Simulation summary

| Crystal | Symmetry | System | Method | Remark | Result |
|---|---|---|---|---|---|
| orthorhombic PdSi | - | (001) top surface, current in that plane and perpendicular to [010], single crystal with fully diffuse surfaces | r²SCAN + a Boltzmann size-effect model | not checked against measurements; its bulk resistivity comes from a calculation that missed its lab check | square-wire resistivity at 295 K (5 nm wide) 24.6 μΩ cm; square-wire resistivity at 295 K (10 nm wide) 18.6 μΩ cm; square-wire resistivity at 295 K (20 nm wide) 15.4 μΩ cm |
| Al2Y | #227 | averaged over orientations, single crystal with fully diffuse surfaces | RPBE + a Boltzmann size-effect model | not checked against measurements; its bulk resistivity comes from a calculation that missed its lab check | square-wire resistivity at 295 K (5 nm wide) 67.9 μΩ cm; square-wire resistivity at 295 K (10 nm wide) 49.3 μΩ cm; square-wire resistivity at 295 K (20 nm wide) 40.0 μΩ cm; square-wire resistivity at 295 K (50 nm wide) 34.6 μΩ cm |
| V2GaC | #194 | averaged over orientations, single crystal with fully diffuse surfaces | r²SCAN + a Boltzmann size-effect model | not checked against measurements; its bulk resistivity comes from a calculation that missed its lab check | square-wire resistivity at 295 K (5 nm wide) 52.4 μΩ cm; square-wire resistivity at 295 K (10 nm wide) 38.6 μΩ cm; square-wire resistivity at 295 K (20 nm wide) 31.8 μΩ cm; square-wire resistivity at 295 K (50 nm wide) 28.0 μΩ cm |
| TiRh3 | #221 | (001) top surface, current along [100], single crystal with fully diffuse surfaces | r²SCAN + a Boltzmann size-effect model | not checked against measurements; its bulk resistivity comes from a calculation that missed its lab check | square-wire resistivity at 295 K (5 nm wide) 25.5 μΩ cm; square-wire resistivity at 295 K (10 nm wide) 18.8 μΩ cm; square-wire resistivity at 295 K (20 nm wide) 15.3 μΩ cm |
| Mg2Cu | #70 | (011) top surface, current along [100], single crystal with fully diffuse surfaces, with a the shortest axis and c the longest | r²SCAN + a Boltzmann size-effect model | not checked against measurements; its bulk resistivity comes from a calculation that missed its lab check | square-wire resistivity at 295 K (5 nm wide) 25.7 μΩ cm; square-wire resistivity at 295 K (10 nm wide) 15.5 μΩ cm; square-wire resistivity at 295 K (20 nm wide) 10.3 μΩ cm |
| L10 PtCd | - | (110) top surface, current in that plane and perpendicular to [001], single crystal with fully diffuse surfaces | r²SCAN + a Boltzmann size-effect model | not checked against measurements; its bulk resistivity comes from a calculation that missed its lab check | square-wire resistivity at 295 K (5 nm wide) 30.6 μΩ cm; square-wire resistivity at 295 K (10 nm wide) 17.6 μΩ cm; square-wire resistivity at 295 K (20 nm wide) 11.0 μΩ cm |
| δ-AuSn | #194 | (0001) top surface, current along [11-20], single crystal with fully diffuse surfaces | r²SCAN + a Boltzmann size-effect model | not checked against measurements; its bulk resistivity comes from a calculation that missed its lab check | square-wire resistivity at 295 K (5 nm wide) 33.7 μΩ cm; square-wire resistivity at 295 K (10 nm wide) 22.0 μΩ cm; square-wire resistivity at 295 K (20 nm wide) 16.2 μΩ cm |
| FeSi-type PtAl | - | averaged over orientations, single crystal with fully diffuse surfaces | PBEsol + a Boltzmann size-effect model | not checked against measurements; its bulk resistivity comes from a calculation that missed its lab check; leaves out conduction by topological surface states | square-wire resistivity at 295 K (5 nm wide) 97.4 μΩ cm; square-wire resistivity at 295 K (10 nm wide) 60.9 μΩ cm; square-wire resistivity at 295 K (20 nm wide) 42.1 μΩ cm; square-wire resistivity at 295 K (50 nm wide) 30.6 μΩ cm |
| D022 Al3Hf | #139 | (001) top surface, current in that plane and perpendicular to [100], single crystal with fully diffuse surfaces, D022 structure | r²SCAN + a Boltzmann size-effect model | not checked against measurements; its bulk resistivity comes from a calculation that missed its lab check | square-wire resistivity at 295 K (5 nm wide) 44.3 μΩ cm; square-wire resistivity at 295 K (10 nm wide) 26.8 μΩ cm; square-wire resistivity at 295 K (20 nm wide) 17.7 μΩ cm |
| CrB-type VB | - | (100) top surface, current in that plane and perpendicular to [001], single crystal with fully diffuse surfaces | r²SCAN + a Boltzmann size-effect model | not checked against measurements; its bulk resistivity comes from a calculation that missed its lab check | square-wire resistivity at 295 K (5 nm wide) 29.7 μΩ cm; square-wire resistivity at 295 K (10 nm wide) 19.2 μΩ cm; square-wire resistivity at 295 K (20 nm wide) 13.8 μΩ cm |
| AuCd-type MoPt | - | averaged over orientations, single crystal with fully diffuse surfaces | PBEsol + a Boltzmann size-effect model | not checked against measurements; its bulk resistivity comes from a calculation that missed its lab check | square-wire resistivity at 295 K (5 nm wide) 47.2 μΩ cm; square-wire resistivity at 295 K (10 nm wide) 35.1 μΩ cm; square-wire resistivity at 295 K (20 nm wide) 29.0 μΩ cm; square-wire resistivity at 295 K (50 nm wide) 25.5 μΩ cm |
| FeB-type HfSi | - | (101) top surface, current in that plane and perpendicular to [010], single crystal with fully diffuse surfaces | r²SCAN + a Boltzmann size-effect model | not checked against measurements; its bulk resistivity comes from a calculation that missed its lab check | square-wire resistivity at 295 K (5 nm wide) 85.7 μΩ cm; square-wire resistivity at 295 K (10 nm wide) 52.2 μΩ cm; square-wire resistivity at 295 K (20 nm wide) 34.9 μΩ cm |
| Heusler ScNi2In | - | (001) top surface, current along [110], single crystal with fully diffuse surfaces | r²SCAN + a Boltzmann size-effect model | not checked against measurements; its bulk resistivity comes from a calculation that missed its lab check | square-wire resistivity at 295 K (5 nm wide) 35.7 μΩ cm; square-wire resistivity at 295 K (10 nm wide) 24.6 μΩ cm; square-wire resistivity at 295 K (20 nm wide) 19.3 μΩ cm |
| CrB-type HfAl | #63 | (010) top surface, current along [100], single crystal with fully diffuse surfaces | r²SCAN + a Boltzmann size-effect model | not checked against measurements; its bulk resistivity comes from a calculation that missed its lab check | square-wire resistivity at 295 K (5 nm wide) 22.1 μΩ cm; square-wire resistivity at 295 K (10 nm wide) 18.0 μΩ cm; square-wire resistivity at 295 K (20 nm wide) 16.0 μΩ cm |
| delta-Ni2Al3 | - | (10-11) top surface, current in that plane and perpendicular to [-12-10], single crystal with fully diffuse surfaces | r²SCAN + a Boltzmann size-effect model | not checked against measurements; its bulk resistivity comes from a calculation that missed its lab check | square-wire resistivity at 295 K (5 nm wide) 48.0 μΩ cm; square-wire resistivity at 295 K (10 nm wide) 26.8 μΩ cm; square-wire resistivity at 295 K (20 nm wide) 16.1 μΩ cm |
| CaAg | Cmcm | (011) top surface, current in that plane and perpendicular to [100], single crystal with fully diffuse surfaces | r²SCAN + a Boltzmann size-effect model | not checked against measurements; its bulk resistivity comes from a calculation that missed its lab check | square-wire resistivity at 295 K (5 nm wide) 42.3 μΩ cm; square-wire resistivity at 295 K (10 nm wide) 27.5 μΩ cm; square-wire resistivity at 295 K (20 nm wide) 19.9 μΩ cm |
| ZrNiAl-type HfRuP | - | (10-11) top surface, current along [-12-10], single crystal with fully diffuse surfaces | PBEsol + a Boltzmann size-effect model | not checked against measurements; its bulk resistivity comes from a calculation that missed its lab check; the lattice has imaginary phonons at 295 K in one or more functionals; the mean free path is too short for Boltzmann transport to be reliable | square-wire resistivity at 295 K (5 nm wide) 504 μΩ cm; square-wire resistivity at 295 K (10 nm wide) 462 μΩ cm; square-wire resistivity at 295 K (20 nm wide) 443 μΩ cm |
| Ni2Ga3 | #164 | averaged over orientations, single crystal with fully diffuse surfaces | r²SCAN + a Boltzmann size-effect model | not checked against measurements; its bulk resistivity comes from a calculation that missed its lab check | square-wire resistivity at 295 K (5 nm wide) 35.3 μΩ cm; square-wire resistivity at 295 K (10 nm wide) 21.2 μΩ cm; square-wire resistivity at 295 K (20 nm wide) 14.0 μΩ cm; square-wire resistivity at 295 K (50 nm wide) 9.69 μΩ cm |
| CsCl-type PdAl | - | (001) top surface, current along [100], single crystal with fully diffuse surfaces | r²SCAN + a Boltzmann size-effect model | not checked against measurements; its bulk resistivity comes from a calculation that missed its lab check | square-wire resistivity at 295 K (5 nm wide) 24.7 μΩ cm; square-wire resistivity at 295 K (10 nm wide) 16.8 μΩ cm; square-wire resistivity at 295 K (20 nm wide) 12.3 μΩ cm |
| L10 CuAu | - | (101) top surface, current along [010], single crystal with fully diffuse surfaces | RPBE + a Boltzmann size-effect model | not checked against measurements; its bulk resistivity comes from a calculation that missed its lab check; the lattice has imaginary phonons at 295 K in one or more functionals | square-wire resistivity at 295 K (5 nm wide) 17.0 μΩ cm; square-wire resistivity at 295 K (10 nm wide) 10.7 μΩ cm; square-wire resistivity at 295 K (20 nm wide) 7.17 μΩ cm |
| Heusler LiAg2In | Fm-3m | (111) top surface, current in that plane and perpendicular to [10-1], single crystal with fully diffuse surfaces | r²SCAN + a Boltzmann size-effect model | not checked against measurements; its bulk resistivity comes from a calculation that missed its lab check | square-wire resistivity at 295 K (5 nm wide) 24.8 μΩ cm; square-wire resistivity at 295 K (10 nm wide) 16.0 μΩ cm; square-wire resistivity at 295 K (20 nm wide) 11.6 μΩ cm |
| LiRuGa2 | #225 | (110) top surface, current in that plane and perpendicular to [1-10], single crystal with fully diffuse surfaces | r²SCAN + a Boltzmann size-effect model | not checked against measurements; its bulk resistivity comes from a calculation that missed its lab check | square-wire resistivity at 295 K (5 nm wide) 41.9 μΩ cm; square-wire resistivity at 295 K (10 nm wide) 32.3 μΩ cm; square-wire resistivity at 295 K (20 nm wide) 27.5 μΩ cm |
| beta-MoB | #63 | (111) top surface, current along [10-1], single crystal with fully diffuse surfaces | r²SCAN + a Boltzmann size-effect model | not checked against measurements; its bulk resistivity comes from a calculation that missed its lab check | square-wire resistivity at 295 K (5 nm wide) 27.0 μΩ cm; square-wire resistivity at 295 K (10 nm wide) 19.9 μΩ cm; square-wire resistivity at 295 K (20 nm wide) 16.4 μΩ cm |
| YCo2Si2 | #139 | (100) top surface, current along [010], single crystal with fully diffuse surfaces | r²SCAN + a Boltzmann size-effect model | not checked against measurements; its bulk resistivity comes from a calculation that missed its lab check | square-wire resistivity at 295 K (5 nm wide) 54.4 μΩ cm; square-wire resistivity at 295 K (10 nm wide) 35.9 μΩ cm; square-wire resistivity at 295 K (20 nm wide) 26.1 μΩ cm |
| half-Heusler MgAuSn | - | (001) top surface, current along [110], single crystal with fully diffuse surfaces | r²SCAN + a Boltzmann size-effect model | not checked against measurements; its bulk resistivity comes from a calculation that missed its lab check | square-wire resistivity at 295 K (5 nm wide) 32.7 μΩ cm; square-wire resistivity at 295 K (10 nm wide) 19.7 μΩ cm; square-wire resistivity at 295 K (20 nm wide) 13.2 μΩ cm |
| LiCu2Si | #225 | (001) top surface, current in that plane and perpendicular to [110], single crystal with fully diffuse surfaces | r²SCAN + a Boltzmann size-effect model | not checked against measurements; its bulk resistivity comes from a calculation that missed its lab check | square-wire resistivity at 295 K (5 nm wide) 24.3 μΩ cm; square-wire resistivity at 295 K (10 nm wide) 14.8 μΩ cm; square-wire resistivity at 295 K (20 nm wide) 9.87 μΩ cm |
| Ta3B2 | #127 | (110) top surface, current in that plane and perpendicular to [001], single crystal with fully diffuse surfaces | r²SCAN + a Boltzmann size-effect model | not checked against measurements; its bulk resistivity comes from a calculation that missed its lab check | square-wire resistivity at 295 K (5 nm wide) 50.7 μΩ cm; square-wire resistivity at 295 K (10 nm wide) 30.9 μΩ cm; square-wire resistivity at 295 K (20 nm wide) 20.7 μΩ cm |
| L12 Al3Zr | #221 | (110) top surface, current along [001], single crystal with fully diffuse surfaces | r²SCAN + a Boltzmann size-effect model | not checked against measurements; its bulk resistivity comes from a calculation that missed its lab check | square-wire resistivity at 295 K (5 nm wide) 29.2 μΩ cm; square-wire resistivity at 295 K (10 nm wide) 19.5 μΩ cm; square-wire resistivity at 295 K (20 nm wide) 14.5 μΩ cm |
| CaCo2Si2 | #139 | (111) top surface, current along [1-10], single crystal with fully diffuse surfaces | r²SCAN + a Boltzmann size-effect model | not checked against measurements; its bulk resistivity comes from a calculation that missed its lab check | square-wire resistivity at 295 K (5 nm wide) 51.2 μΩ cm; square-wire resistivity at 295 K (10 nm wide) 32.6 μΩ cm; square-wire resistivity at 295 K (20 nm wide) 23.1 μΩ cm |
| B19 MoRh | Pmma | (101) top surface, current along [010], single crystal with fully diffuse surfaces | PBEsol + a Boltzmann size-effect model | not checked against measurements; its bulk resistivity comes from a calculation that missed its lab check; the lattice has imaginary phonons at 295 K in one or more functionals | square-wire resistivity at 295 K (5 nm wide) 16.6 μΩ cm; square-wire resistivity at 295 K (10 nm wide) 13.4 μΩ cm; square-wire resistivity at 295 K (20 nm wide) 11.5 μΩ cm |
| ScGe | Cmcm | (011) top surface, current in that plane and perpendicular to [100], single crystal with fully diffuse surfaces | r²SCAN + a Boltzmann size-effect model | not checked against measurements; its bulk resistivity comes from a calculation that missed its lab check | square-wire resistivity at 295 K (5 nm wide) 89.4 μΩ cm; square-wire resistivity at 295 K (10 nm wide) 58.7 μΩ cm; square-wire resistivity at 295 K (20 nm wide) 43.7 μΩ cm |
| HfCo2Si2 | #139 | averaged over orientations, single crystal with fully diffuse surfaces | r²SCAN + spin-orbit coupling + a Boltzmann size-effect model | not checked against measurements; its bulk resistivity comes from a calculation that missed its lab check | square-wire resistivity at 295 K (5 nm wide) 44.3 μΩ cm; square-wire resistivity at 295 K (10 nm wide) 29.5 μΩ cm; square-wire resistivity at 295 K (20 nm wide) 21.9 μΩ cm; square-wire resistivity at 295 K (50 nm wide) 17.4 μΩ cm |